DFT results

| Compound | Space group | Method | Density of states at the Fermi energy [per eV per atom] |
|---|---|---|---|
| Ba4AgGa | P4/mmm, tetragonal | r2SCAN+rVV10 | 0.73 |